Simulation summary

MACE-MPA-0 (machine-learned potential) gives neutral Pt_Y in tetragonal Y-Pt-Zn compound YPt2Zn in P4/mmm (32-atom cell, chemical potentials of the pure elements) a defect formation energy of 2.25 eV.
DFT (LDA) gives neutral V_Si (site 3 of 4) in tetragonal Si7C3 in I-4m2 (50-atom supercell, C-rich conditions) (remark: doubtful: it includes the strain energy of another functional's geometry) a defect formation energy of -2.64 eV.
DFT-PBEsol gives neutral V_S in rhombohedral BaCu3S3 (barium copper sulfide) in R-3 (28-atom cell, chemical potentials of the pure elements) a defect formation energy of 1.70 eV.
vdW-DF2 predicts that neutral V_S (next to 1 Sn and 2 W) in a sheet of SnWMoS6 (tin tungsten molybdenum sulfide) (27-atom cell, chemical potentials of the pure elements) (remark: doubtful: it includes the strain energy of another functional's geometry) has a defect formation energy of 2.50 eV.
DFT-PBEsol gives a neutral Ga vacancy in YGaF6 in Fm-3m (32-atom cell, from the pure elements) a defect formation energy of 15.13 eV.
DFT-HSE06 predicts that a neutral La-on-Sr antisite in Sr3LaFe4O12 in Im-3m (40-atom cell, from the pure elements) (remark: doubtful: it includes the strain energy of another functional's geometry) has a defect formation energy of -3.04 eV.
DFT-r2SCAN gives a neutral Ag-on-Si antisite (site 1 of 3) in La2Ni3AgSi4 in P-4m2 (30-atom cell, from the pure elements) a defect formation energy of 1.78 eV.
DFT-HSE06 gives a neutral Al vacancy (site 2 of 3) in InAl3P2As2 in Pm (32-atom cell, from the pure elements) (remark: doubtful: it includes the strain energy of another functional's geometry) a defect formation energy of 4.38 eV.
DFT-r2SCAN predicts that neutral Sc_Ba in cubic Ba2ScHfO6 (barium scandium hafnium oxide) in Fm-3m (30-atom cell, chemical potentials of the pure elements) has a defect formation energy of -1.78 eV.
DFT-PBEsol gives neutral Nb_Zr in tetragonal Zr-Nb-Pt compound Zr2NbPt9 in P4/mmm (24-atom cell, chemical potentials of the pure elements) a defect formation energy of 2.12 eV.
DFT (LDA) predicts that neutral V_In (next to 1 In and 3 Se) in trigonal In2SeS in P-3m1 (32-atom cell, chemical potentials of the pure elements) (remark: doubtful: it includes the strain energy of another functional's geometry) has a defect formation energy of 2.97 eV.
PET-OMat-S (machine-learned potential) gives neutral V_Pd (site 3 of 3) in monoclinic Pd-Au compound Pd5Au in C2/m (36-atom supercell, Au-rich conditions) a defect formation energy of 0.97 eV.